Task: estimate the DFT (PBEsol) result for monoclinic In2Sc2GaAlN6 (Cm) (remark: doubtful).
Answer: mh* (harmonic average over directions) 1.387 m_e

Q: What does DFT (PBEsol) give for tetragonal Al5In2GaAs8 (I-4m2)?
A: The crystal density is 4.465 g/cm^3, the ⟨dNN⟩ is 2.483 Å, the lattice parameter along the a axis is 8.168 Å, the cell length c is 11.53 Å, the mean nearest-neighbour (NN) distance of gallium for a coordination number of 4 is 2.469 Å and the mean nearest-neighbour (NN) distance of aluminum for a coordination number of 4 is 2.467 Å.

Task: estimate the DFT (PBEsol) result for a neutral Pd-on-Ga antisite in LiPdGa2 (Fm-3m) (32-atom cell, from the pure elements).
Answer: ΔEf -0.16 eV

Q: What does DFT (PBE) give for a (100)-oriented tetragonal Ti2Mo2CN surface (I-4m2) (film 4.2 angstroms in thickness)?
A: The WF is 3.88 eV.

Task: estimate the DFT (LDA) result for a sheet of Mo3S4Se2 (remark: doubtful).
Answer: electron affinity χ 4.13 eV

Q: What does DFT (PBE) give for lead at the indium position (next to 4 Sb) in monoclinic In3Ga3P2Sb4 (P2) (site fraction 1/6) (remark: doubtful)?
A: The substitution energy E_sub is 0.67 eV.

Task: estimate the DFT (PBE) result for tetragonal MgZnTe2 (P-4m2).
Answer: static εr 10.0

Task: estimate the DFT (LDA) result for rhombohedral InGaMgO4 (R3m).
Answer: computed band gap 2.03 eV

Q: What does DFT (r2SCAN) give for Br substituting for Se in PdSe2 (Pa-3) (1 in 16)?
A: The lattice parameter along the a axis is 6.247 Å, the average bond length at the dopant site (4 nearest neighbors) is 2.776 Å and the volume change per atom is 0.428 %.

Q: What does HSE06@PBE give for a neutral S-on-Cd antisite (site 1 of 2) in Cd2Zn3S5 (Cm) (30-atom cell)?
A: The computed largest gap near EF is 1.835 eV and the computed gap between the highest occupied and lowest unoccupied levels is 1.835 eV.

Task: estimate the rev-vdW-DF2 result for zinc at the indium position in trigonal InGa3S4 (P3m1) (site fraction 1/4) (remark: doubtful).
Answer: total magnetic moment per cell 0.101 Bohr magnetons and maximum atom-resolved spin moment 0.009 Bohr magnetons

Q: What does optB86b-vdW give for a sheet of AlOCl (Pmmn) (1 layer)?
A: The electron affinity χ is 2.00 eV.

Task: estimate the HSEsol result for monoclinic Pb3ZrTi2O9 (Pm).
Answer: computed largest gap near EF 3.251 eV and computed gap between the highest occupied and lowest unoccupied levels 3.251 eV

Task: estimate the DFT (PBEsol) result for tetragonal KMgSb (P4/nmm).
Answer: computed band gap 1.31 eV

Task: estimate the DFT (r2SCAN) result for orthorhombic Ti2HfCN2 (Imm2).
Answer: formation energy from the elements -1.70 eV per atom

Task: estimate the PET-OMat-S (machine-learned potential) result for a (010)-oriented alpha′-Ga2S3 surface (Cc) (film 9.8 angstroms in thickness).
Answer: γ_surf 0.41 J/m^2

Q: What does DFT (PBEsol) give for a (010)-oriented monoclinic Cs2AuCuO2 surface (C2/m) (film 8.7 angstroms in thickness)?
A: The γ_surf is 0.23 J/m^2.

Q: What does revPBE give for Ga4As3N (P-43m)?
A: The computed band gap is 0.00 eV.

Q: What does DFT (PBEsol) give for the (001) surface of B20 MnSi (P213) (6.8 Å film)?
A: The density of states within about 0.2 eV of the Fermi energy is 0.619 states/eV per atom, the spin polarisation of the electronic states near the Fermi level is -33.68 % and the maximum atom-resolved spin moment is 2.768 Bohr magnetons.

Q: What does PBE+D3(BJ) give for arsenic at the tellurium position in tetradymite-type Bi2Se2Te (site fraction 1/7)?
A: The lattice parameter along the a axis is 4.213 Å, the cell length c is 28.90 Å, the average bond length at the dopant site (6 nearest neighbors) is 3.047 Å and the volume change per atom is -1.770 %.

Q: What does DFT (PBE) give for neutral interstitial lithium in trigonal CuZnS2 (P3m1) (referenced to the elemental phases, 36 atoms per supercell, biaxial ε∥ = +2% in (0001)) (remark: doubtful: it includes the strain energy of another functional's geometry)?
A: The ΔEf is -1.86 eV.

Q: What does vdW-DF give for a (110)-oriented orthorhombic Fe2PtPd surface (Pmmm) (film 8.7 angstroms in thickness)?
A: The density of states within about 0.2 eV of the Fermi energy is 0.878 states/eV per atom, the spin polarisation of the electronic states near the Fermi level is -66.41 % and the maximum atom-resolved spin moment is 3.090 Bohr magnetons.

Task: estimate the PET-MAD-S 1.6 (machine-learned potential) result for a neutral carbon vacancy (site 1 of 2) in orthorhombic Hf2TaC3 (Immm) (supercell size: 30 atoms, reference: pure elements).
Answer: ΔEf 1.50 eV

Task: estimate the DFT (PBEsol) result for a (10-10)-oriented hexagonal Ti2Ga surface (P6_3/mmc) (film 3.9 angstroms in thickness).
Answer: γ_surf 2.30 J/m^2